{"formula": "NaGaSe2", "sg": "I4/mcm", "case": "on the lattice of NaGaTe2", "xc": "HSE06@PBE", "calculated band gap [eV]": 2.14}